Calculated properties

* α-cristobalite SiO2(101) with 4.9 single silanols per nm², band of the O-H stretch of weakly hydrogen-bonded OH bonded to Si (the lower in wavenumber of 2 such; 2 modes per cell) at the reacting site before the step O-H* + SiMe3(NEt2) → O-SiMe2(NEt2)* + CH4, 1.6 nm² cell: r²SCAN+rVV10 (remark: such values missed their lab check in r2SCAN+rVV10; rough for a hydrogen-bonded group) anharmonic wavenumber estimated from a Morse potential 3499 1/cm